Calculated properties

Mo5 Ta4 W1 (P4/mmm) by r²SCAN → width of hyperbolic range 0.00 eV, mean interband ε2 from 800 to 2500 nm 31
La4Ag2InAl (R-3m) by r²SCAN → plasma frequency 2.43 eV, rms Fermi velocity 2.90 ×10⁵ m/s, resistivity times mean free path 29.3 ×10⁻¹⁶ Ω m², lowest plasma frequency 2.35 eV, highest plasma frequency 2.46 eV, resistivity times mean free path along best axis 27.9 ×10⁻¹⁶ Ω m²
C7H6CdN4S2 (P21/c) by r2SCAN+rVV10 → gap slope with pressure -36.2 meV/GPa, calculated gap slope with log volume 0.60 eV, calculated least direct gap slope with log volume 0.81 eV, hydrostatic bulk modulus 16.4 GPa
Cs6 O6 Po1 (R-3) by r2SCAN shifted to the HSE06 gap → refractive index at 589 nm (across c) 1.97, refractive index at 589 nm (along c) 1.96
Ca2 Cu4 Ga1 Zn3 (P-4m2) by r²SCAN → calculated band gap 0.0 eV
Ca1 Co1 Ru1 Si2 (I-4m2) by r²SCAN → quadrupole coupling size (Co) 3.13 MHz, highest NQR line (Co) 0.670 MHz, field gradient Vzz (Ru) 3.90 ×10²¹ V/m², field gradient's asymmetry (Ru) 0.00, quadrupole coupling size (Ru) 43.3 MHz, highest NQR line (Ru) 13.0 MHz
hexagonal Ti6Sn5, Mössbauer hyperfine parameters of 119Sn by r²SCAN → mean isomer shift against CaSnO3 or SnO2 1.83 mm/s
Ag4 In5 Sr2 (Immm) by r²SCAN → field gradient Vzz (Sr) 4.36 ×10²¹ V/m², field gradient's asymmetry (Sr) 0.13, quadrupole coupling size (Sr) 32.2 MHz, highest NQR line (Sr) 5.36 MHz, field gradient Vzz (Ag) -5.58 ×10²¹ V/m², field gradient's asymmetry (Ag) 0.32
K1 O8 Rb1 Re2 (C2/m) by r2SCAN+SOC → r2SCAN gap with the coupling 4.80 eV
Ge1 Pd1 Zr1 (P21/m) by r²SCAN → formation energy -0.9 eV per atom
Pt1 Rh3 Zn4 (R-3m) by r²SCAN → interband ε2 (0.5 eV) 21, interband ε2 (0.75 eV) 16, interband ε2 (1 eV) 15, interband ε2 (1.25 eV) 13, interband ε2 (1.5 eV) 13, interband ε2 (2 eV) 16
B3 Ta1 V1 (Cmcm) by r²SCAN → interband ε2 (3 eV) 14, interband ε2 (5 eV) 10
C14H16N2O6Zn (P21/c) by r2SCAN+rVV10 → volume 9 Å³ per atom
Mo2 Nb5 Ti5 (C2/m) by r²SCAN → plasma frequency 2.73 eV, rms Fermi velocity 1.99 ×10⁵ m/s, resistivity times mean free path 14.8 ×10⁻¹⁶ Ω m², lowest plasma frequency 2.41 eV, highest plasma frequency 3.13 eV, resistivity times mean free path along best axis 12.5 ×10⁻¹⁶ Ω m²
RbSnBr2Cl (I4/mcm) by r2SCAN+rVV10 → hole mass (in the ab plane) 0.14 m_e, hole mass (along c) 0.13 m_e
In2 Rh1 Ru1 (Fm-3m) by r²SCAN → permittivity at 633 nm (ε1) 3.3, permittivity at 633 nm (ε2) 20
Sr2GeSi (Amm2) by r²SCAN → nearest neighbours (Ge–Si) 2.56 Å, nearest neighbours (Sr–Ge) 3.27 Å, nearest neighbours (Sr–Si) 3.27 Å
Ba1 In2 O10 Si3 (P21/m) by r²SCAN → elastic constant (C46) 16.8 GPa
Cs2HgNbBr6 (R-3m) by r2SCAN+rVV10 → sizes of spin moments (with spin-orbit coupling, Nb) 0.70 μB, net spin moment (with spin-orbit coupling) 1.00 μB per formula unit
Ga4 Mo1 (Im-3m) by r²SCAN (remark: metallic, and in good metals electrons carry most of the heat) → bulk over shear modulus 1.45, longitudinal sound speed 5.50 km/s, transverse sound speed 3.30 km/s, mean sound speed 3.65 km/s, Debye temperature 401 K, minimum lattice thermal conductivity 0.92 W/(m K)
C10H11N3O2 (P-1) by r2SCAN+rVV10 → formation energy 0.0 eV per atom
Br6 Er1 Ge1 Tl1 (P312) by r2SCAN+rVV10 → nearest neighbours (Er–Br) 2.77 Å, nearest neighbours (Ge–Br) 2.79 Å, nearest neighbours (Tl–Br) 3.25 Å
Ag4SbSe5 (I4/m) by r²SCAN → reflectance (450 nm) 35 %, reflectance (550 nm) 38 %, reflectance (633 nm) 34 %, reflectance (650 nm) 36 %
Al1 Se2 Y4 (Cmcm) by r2SCAN+rVV10 → electrons per atom (filled shells, Y 4d) 2.1, band centre from the Fermi level (filled shells, Y 4d) -2.30 eV, electrons per atom (filled shells, Al 3p) 2.5, band centre from the Fermi level (filled shells, Al 3p) -1.47 eV, electrons per atom (filled shells, Se 4p) 4.5, band centre from the Fermi level (filled shells, Se 4p) -4.92 eV
Fe1 Nb1 Sn1 (F-43m) by r²SCAN → shear modulus 74.0 GPa, Young's modulus 187 GPa, Poisson ratio 0.26, density 8.09 g/cm³, hydrostatic bulk modulus 131 GPa, universal anisotropy index 0.01
Ba2PbB6O12 (R-3c) by r2SCAN shifted to the HSE06 gap → refractive index at 589 nm (across c) 1.76, refractive index at 589 nm (along c) 1.68
Ag1 Bi1 Mg2 (P4/mmm) by r²SCAN → width of hyperbolic range 0.00 eV, mean interband ε2 from 800 to 2500 nm 49
H7 Ta1 Yb1 (P21/m) by r²SCAN → states at the Fermi level 0.18 per eV per atom
TlYHgF6 (P312) by r²SCAN → nearest neighbours (Y–F) 2.18 Å, nearest neighbours (Hg–F) 2.32 Å, nearest neighbours (Tl–F) 2.79 Å
Ba1 F4 O1 V1 (Fdd2) by r2SCAN+U → electron mass (along b) 19 m_e, electron mass (along c) 25 m_e, electron mass (along a) 25 m_e
Fe5 Rh3 (Cmmm) by r²SCAN → bulk modulus 210 GPa
Eu1 Li1 Sb1 (Pnma) by r2SCAN+rVV10 → states at the Fermi level 0.15 per eV per atom